Calculated properties

Al$_{6}$Co$_{5}$ (No. 12), Cd$_{Al}$ (12-fold site), 1 in 18 | DFT-r2SCAN | substitution energy E$_{sub}$: 2.13 eV
(010) Cu$_{5}$RuTi$_{6}$ surface (No. 35), 19.6 Å film | HISS | N(E) within ~0.2 eV of E$_{F}$: 0.535 states/eV per atom
Al$_{3}$Pd$_{5}$ (No. 55), Cd$_{Pd}$ (next to 6 Al and 7 Pd), 10% Cd | DFT-PBEsol | N(E) within ~0.4 eV of E$_{F}$: 0.351 states/eV per atom
Al$_{3}$AgY$_{4}$, slab model of the (110) surface, about 10 Å thick, with In for the outermost Al | DFT-HSE06 | calculated band-gap energy: 0.00 eV
Ga$_{2}$Ba$_{3}$Si$_{4}$ (No. 12) | DFT-HSE06 (remark: doubtful: it includes the strain energy of another functional's geometry) | E$_{form}$: -0.45 eV per atom
ilmenite CdSnO3 (R-3), Sc substituting for Sn, 1 in 8 | BLYP (remark: doubtful: it includes the strain energy of another functional's geometry) | substitution energy E$_{sub}$: -3.97 eV
KTl (P63/mmc), (11-20) surface, 10.7 Å film | DFT-HSE06 | calculated band-gap energy: 0.00 eV
Zr4NiCu (P4/mcc), (101) surface, 8.0 Å film | DFT-HSE06 | work function: 3.46 eV
NbZrHf$_{2}$S$_{8}$ (No. 6), neutral S$_{i}$, 24-atom cell, from the pure elements | r²SCAN+D3(BJ) | formation energy: 1.06 eV
Al$_{6}$Cu$_{3}$Ag (No. 156) | r²SCAN+SOC | N(E) within ~0.4 eV of E$_{F}$: 0.249 states/eV per atom
NbTiSi (No. 157), Mg$_{Ti}$, 1 in 9 | vdW-DF3-opt1 | N(E) within ~0.4 eV of E$_{F}$: 0.587 states/eV per atom
Cd5B3O9F (Cm) | DFT-r2SCAN | unit-cell parameter a: 8.041 Å | unit-cell parameter b: 15.89 Å | unit-cell parameter c: 3.431 Å
SnNi$_{2}$BaSb (No. 129) | BEEF-vdW (remark: doubtful) | N(E) within ~0.2 eV of E$_{F}$: 0.619 states/eV per atom
ordered PdTeSe$_{0.5}$S$_{0.5}$ (No. 4), neutral V$_{S}$, 24-atom cell, from the pure elements | PET-OMat-S (machine-learned potential) (remark: doubtful: it includes the strain energy of another functional's geometry) | formation energy: 1.39 eV
ordered AgAlS$_{0.5}$Se$_{1.5}$ (No. 5), I$_{S}$, 1 in 4 | PET-OMat-S (machine-learned potential) | substitution energy E$_{sub}$: 1.41 eV
La2TiIr4Ge3 (P-4m2), neutral Ir vacancy (site 2 of 3), 30-atom cell | AM05 | N(E) within ~0.4 eV of E$_{F}$: 0.718 states/eV per atom
(110) NiPt$_{2}$CoFe$_{4}$ surface (No. 99), 5.7 Å film | DFT-HSE06 | net spin moment: 2.04 Bohr magnetons per atom
NiPt$_{3}$O$_{8}$ (No. 166), isolated sheet, 2 layers | rVV10 | energy of cleavage: 0.50 J/m^2
Ag$_{3}$SiTe$_{4}$ (No. 31) | DFT-r2SCAN | N(E) within ~0.4 eV of E$_{F}$: 0.524 states/eV per atom
(110) InAgPdHf surface (No. 216), 9.3 Å film | r²SCAN+rVV10 | work function: 4.51 eV
Bi$_{7}$SbO$_{4}$S$_{8}$ (No. 107) | HSE06+D3(BJ) | median energy of optical excitations: 3.732 eV
LuLaSr$_{2}$F$_{10}$ (No. 5) | AM05 (remark: doubtful: it includes the strain energy of another functional's geometry) | E$_{form}$: -4.05 eV per atom
MoTiN (No. 109) | DFT-PBEsol | V/N: 11.8 Å3/atom
Pd$_{3}$TiSr$_{2}$As$_{4}$ (No. 115), neutral Sr$_{Ti}$, 40-atom cell | DFT (LDA) | N(E) within ~0.4 eV of E$_{F}$: 0.372 states/eV per atom